| crystal | symmetry | system | method | result |
|---|---|---|---|---|
| YInN2 | P4/mmm | - | rev-vdW-DF2 | ΔH_mix relative to YN (Fm-3m) and InN (Fm-3m) 28.82 meV per atom |
| In4PN3 | P-43m | - | DFT (PBE) | crystallographic density D_x 6.012 g/cm³; mean NN distance 2.262 angstrom; unit-cell parameter a 5.278 angstrom; average bond length from P to its 4 closest atoms 2.459 angstrom; average bond length from N to its 4 closest atoms 2.234 angstrom |
| MgIn3 | I4/mmm | - | DFT (PBEsol) | computed energy band gap 0.0 eV |
| Mg2PCl | P-6m2 | (11-20) surface, 9.0 Å film | DFT-LDA | ionization energy 5.2 eV |